DFT results

We ran r²SCAN+rVV10 on an N atom (in C2H6N; bonded to 2 C, and to Hf of the surface) of the adsorbed product of the step ZrCp(NMe2)3 → Zr(C5H5)(NMe2)2* + NMe2* on clean m-HfO<sub>2</sub>(-111) (coverage 0.76 per nm²) (remark: the product may have lower forms) and found that its r(N-C) is 1.44 angstrom, its N–Hf(surf) bond length is 2.09 angstrom and its perpendicular height above the outermost heavy atom of the adsorbate-free substrate is 1.2 angstrom.
When an N atom (bonded to C and N, and to 2 W of the surface) of intact adsorbed benzotriazole on uncovered (110) face of tungsten (coverage 0.88 per nm²) is calculated with r²SCAN+rVV10, the r(N-C) is 1.41 angstrom, the bond distance R(N–N) is 1.43 angstrom, the distance from N to the nearest surface W atom is 2.20 angstrom, the length of the longest bond from nitrogen to surface tungsten is 2.28 angstrom and the perpendicular height above the outermost heavy atom of the adsorbate-free substrate is 1.7 angstrom.